compound; symmetry; system; functional; remark; result
Au₂GaSn₂; Cmc2₁; uniaxial strain ε = +2.4% along [010]; HSE12s; -; "DOS within ~0.2 eV of EF 0.221 states/eV per atom; ΔE vs. the undeformed cell 3.307 meV atom⁻¹; stress along the uniaxial loading direction (positive for tension) 1.842 GPa"
Ti3Co2NiSi3; Cm; +0.75% biaxial strain in the (001) plane; r²SCAN; -; "DOS within ~0.2 eV of EF 0.579 states/eV per atom; ΔE vs. the undeformed cell 1.116 meV atom⁻¹; mean in-plane normal stress in the tension-positive convention 1.538 GPa"
ordered Ta₃W₀.₅Mo₀.₅; I4/mmm; (110) plane strained biaxially by +0.5%; TM; -; DOS within ~0.2 eV of EF 1.113 states/eV per atom
MgRuCo2C; P4/mmm; +1.5% biaxial strain in the (001) plane; GGA-PBEsol; -; "DOS within ~0.2 eV of EF 0.979 states/eV per atom; spin polarization around the Fermi energy -66.45 %; max. atomic spin moment ms 0.906 μ_B; magneto-crystalline anisotropy energy per atom (positive values indicate an easy axis) -0.074 meV atom⁻¹; magnetocrystalline anisotropy energy density (positive for an easy axis) -1.028 MJ/m³; M_orb for the most magnetic atomic species 0.022 μ_B"
GeSeTe; P3m1; -; rev-vdW-DF2; -; "DOS within ~0.2 eV of EF 0.561 states/eV per atom; mean magnitude of the group velocity on the Fermi surface 9.482 10⁵ m/s"
Mn₄Ta₅W; P4/mmm; at 3 GPa; optPBE-vdW; -; DOS within ~0.2 eV of EF 0.519 states/eV per atom
CuHfNiSn₄Zr; Pmm2; at the lattice parameters of HfZrCuAgSn₄; r²SCAN; -; DOS within ~0.2 eV of EF 0.596 states/eV per atom
YRhC; P42/mmc; on the lattice of YCoC; GGA-PBEsol; -; "DOS within ~0.2 eV of EF 0.473 states/eV per atom; arithmetic mean of the Voigt and Reuss shear moduli 67.49 GPa; Hill Young's modulus EH 183.3 GPa; C11 649.3 GPa; C12 120.6 GPa; C13 147.5 GPa"
CGe₂Si; R3̄m; at 1 GPa; r²SCAN+rVV10; -; DOS within ~0.2 eV of EF 0.191 states/eV per atom
elemental lead (Pb); I4/mmm; -; PBEsol+SOC; -; "DOS within ~0.2 eV of EF 0.557 states/eV per atom; mean magnitude of the group velocity on the Fermi surface 12.61 10⁵ m/s"
P₄SeY₅; R3̄m; -; GAM; -; DOS within ~0.2 eV of EF 0.201 states/eV per atom
Au₃Ni₅; Cmmm; -; LDA; -; "DOS within ~0.2 eV of EF 1.680 states/eV per atom; spin polarization around the Fermi energy -66.18 %; max. atomic spin moment ms 0.411 μ_B"
CoNi₄Sc; F4̄3m; -; r²SCAN; -; "DOS within ~0.2 eV of EF 0.934 states/eV per atom; spin polarization around the Fermi energy -67.61 %; max. atomic spin moment ms 1.874 μ_B"
Br₆KRe; R3̄; (0001) plane strained biaxially by -3%; OFR2; -; "DOS within ~0.2 eV of EF 0.604 states/eV per atom; spin polarization around the Fermi energy 100 %; max. atomic spin moment ms 1.644 μ_B"
Cu₃TiZr₂; P4/mmm; -; r²SCAN; -; "DOS within ~0.2 eV of EF 0.628 states/eV per atom; spin polarization around the Fermi energy 5.86 %; max. atomic spin moment ms 0.662 μ_B"
ScTe4; P4/mcc; -; HSE12s; doubtful; DOS within ~0.2 eV of EF 0.294 states/eV per atom